ZrTiSi4 [F222], (110) surface, 8.6 Å film / DFT-PBE / average distance from each atom to its closest neighbor: 2.546 Å / vertical distance between the film's topmost and bottommost nuclei: 7.733 Å / shortest interatomic distance d_min: 2.453 Å
MnS, (001) film, about 12 Å thick, with Cd for the outermost Mn / DFT-PBEsol / average distance from each atom to its closest neighbor: 2.458 Å / thickness d from the bottommost to the topmost atom: 10.53 Å / dNN between a substituted site and the rest of the film: 2.482 Å
SrIn2, (10-10) film, about 9 Å thick, with Bi for the outermost In / DFT-PBEsol / average distance from each atom to its closest neighbor: 3.119 Å / thickness d from the bottommost to the topmost atom: 7.242 Å / dNN between a substituted site and the rest of the film: 2.977 Å
rhombohedral CoNiO2 [#166], (11-20)-oriented surface, 7.0 Å thick layer / DFT-PBEsol / average distance from each atom to its closest neighbor: 1.801 Å / vertical distance between the film's topmost and bottommost nuclei: 5.447 Å / shortest interatomic distance d_min: 1.768 Å
monoclinic Bi3SbTe6 [#8], sheet, layer count 1 / PBE+D3(BJ) / average distance from each atom to its closest neighbor: 3.056 Å / thickness d from the bottommost to the topmost atom: 7.562 Å / a: 4.317 Å / b: 7.493 Å
orthorhombic ZnCuS2 [#26], (010)-oriented surface, 6.5 Å thick layer / DFT-PBE / average distance from each atom to its closest neighbor: 2.252 Å / vertical distance between the film's topmost and bottommost nuclei: 4.689 Å / shortest interatomic distance d_min: 2.232 Å
orthorhombic SnGeO4 [#65], (100)-oriented surface, 9.8 Å thick layer / DFT-PBE / average distance from each atom to its closest neighbor: 1.929 Å / vertical distance between the film's topmost and bottommost nuclei: 9.240 Å / shortest interatomic distance d_min: 1.833 Å
rhombohedral BiSbTe3 [#160], sheet, layer count 1 / PBE+D3(BJ) / average distance from each atom to its closest neighbor: 3.051 Å / thickness d from the bottommost to the topmost atom: 7.498 Å / a: 4.292 Å
tetragonal calcium copper oxychloride [#139], (100)-oriented surface, 3.8 Å thick layer / DFT-PBEsol / average distance from each atom to its closest neighbor: 2.252 Å / vertical distance between the film's topmost and bottommost nuclei: 3.683 Å / shortest interatomic distance d_min: 1.910 Å
InAl2As3 [P3m1], (11-20) surface, 6.2 Å film / DFT-PBE / average distance from each atom to its closest neighbor: 2.499 Å / vertical distance between the film's topmost and bottommost nuclei: 4.922 Å / shortest interatomic distance d_min: 2.449 Å
TiPdSi2 [Pmn21], (100) surface, 3.9 Å film / DFT-PBE / average distance from each atom to its closest neighbor: 2.484 Å / vertical distance between the film's topmost and bottommost nuclei: 2.361 Å / shortest interatomic distance d_min: 2.469 Å
HfVO4 [Cmmm], (010) surface, 10.0 Å film / DFT-PBE / average distance from each atom to its closest neighbor: 1.951 Å / vertical distance between the film's topmost and bottommost nuclei: 9.003 Å / shortest interatomic distance d_min: 1.833 Å